Simulation summary

Crystal	Space group	System	Method	Remark	Result
Ca2CdI6	P-31m	sheet, 4 layers	MACE-MPA-0+D3(BJ) (machine-learned potential)	-	cleavage energy 0.19 J/m2
Ga6Nd	#125	-	r2SCAN	-	density of states within about 0.4 eV of the Fermi level 1.473 states/eV per atom; spin polarisation near the Fermi level 82.56 %; largest spin moment on one atom 3.072 μB
Rh8Sn	#139	-	PBEsol	-	calculated band gap 0.00 eV
IrO4Ru	#65	-	PBEsol	-	density of states within about 0.4 eV of the Fermi level 0.492 states/eV per atom
Fe7PtNi6	P4/mmm	Co substituting for Fe (site 1 of 4), 14.3% Co	optPBE-vdW	-	density of states within about 0.4 eV of the Fermi level 0.875 states/eV per atom; spin polarisation near the Fermi level -42.60 %; net spin moment of the cell 21.18 μB; largest spin moment on one atom 2.579 μB
ordered Mg0.25Hg0.25Zn0.5Te	#156	-	SCAN+rVV10	doubtful: it includes the strain energy of another functional's geometry	formation energy -0.47 eV/atom
AlLiO4Zn2	#121	neutral Li-on-Al antisite defect (Li_Al), relative to the pure elements, supercell of 40 atoms	MACE-MPA-0 (machine-learned potential)	-	formation energy 5.87 eV
Ba2In4SnZn3	#115	neutral missing Zn atom (v_Zn) (5-fold site), 30-site supercell	HISS	-	density of states within about 0.4 eV of the Fermi level 0.345 states/eV per atom
ScInAlN3	P3m1	neutral N vacancy (next to 3 In and 1 Sc), 48-atom cell	r2SCAN	-	largest spin moment on one atom 0.087 μB
TiNi5	-	(010) film, about 10 Å thick	PBEsol	-	lattice constant a 3.522 Å; lattice constant b 3.548 Å; mean distance to the nearest neighbour 2.446 Å; height between the outermost atoms 8.701 Å
MnRhTe	#216	(110) slab, 4.3-Å-thick slab	HSE06	doubtful	work function 4.33 eV
Ir2Rh	#71	(001) slab, 12.1-Å-thick slab	HSE06	-	work function 4.67 eV